Crystal  Space group  Case  Method  Remark  Result
AgW$_{4}$  I4/m  -  MS-PBEl  doubtful: it includes the strain energy of another functional's geometry  formation energy from the elements 0.48 eV atom⁻¹
ZnY$_{3}$Mg$_{2}$  P-3m1  -  hybrid DFT (HSE06)  -  electronic DOS in a window of about ±0.2 eV centered on the Fermi energy 0.848 states/eV per atom; Hill-averaged shear modulus G$_{H}$ 32.72 GPa; Hill-averaged Young's modulus 79.96 GPa; c$_{11}$ 102.6 GPa; c$_{12}$ 26.38 GPa; c$_{13}$ 15.44 GPa
TiTaN  P-3m1  -  DFT (r2SCAN)  -  e-ph resistivity at 300 K (I ∥ ab) 27.18 μΩ cm; c-axis electron-phonon resistivity at 300 K 19.41 μΩ cm; total EPC strength λ 0.350; electron mean free path λ (300 K) 8.115 nm
Zn$_{2}$BaSi  R-3m  -  DFT (r2SCAN)  -  calculated density 5.225 g/cm3; mean nearest-neighbor separation 2.761 Å; unit cell dimension a 4.271 Å; c-axis lattice parameter 17.88 Å; average distance from the Zn site to its 6 nearest neighbors 2.690 Å
Cu$_{2}$LiKBr$_{4}$  I222  -1% uniaxial strain along [010]  hybrid DFT (HSE06)  -  theoretical energy band gap 3.43 eV
η-Sn$_{4}$Au  Ccce  -1.6% biaxial strain in the (010) plane  hybrid DFT (HSE06)  -  theoretical energy band gap 0.00 eV
Pt3AuZn4  P4/mmm  -  DFT (PBEsol)  -  theoretical energy band gap 0.00 eV
SbS$_{2}$  C2/m  +1% biaxial strain in the (001) plane, other dimensions held  rVV10  without LO-TO splitting  top zone-centre optical mode 440 cm-1
Ba3Sr5Ge16  Pm  -  HISS  doubtful: the cells may differ in a second way, such as a distortion that only some of them made, so their differences needn't come from the stated change  theoretical lowest direct bandgap 1.060 eV
GaIn$_{5}$S$_{8}$  I-4  at 4 GPa  DFT (PBEsol)  -  theoretical energy band gap 0.00 eV
YNaSSe  R3m  -  DFT (PBEsol)  -  c$_{13}$ 23.96 GPa; c$_{33}$ 63.18 GPa; c$_{44}$ 24.86 GPa; ν$_{H}$ 0.234; longitudinal sound velocity v$_{l}$ (polycrystalline) 4.603 km/s; S-wave velocity of the polycrystalline material 2.711 km/s
NbZrCN  P4/mmm  -  DFT (PBEsol)  -  c$_{13}$ 115.8 GPa; c$_{33}$ 579.4 GPa; c$_{44}$ 148.2 GPa; ν$_{H}$ 0.235; longitudinal sound velocity v$_{l}$ (polycrystalline) 8.398 km/s; S-wave velocity of the polycrystalline material 4.941 km/s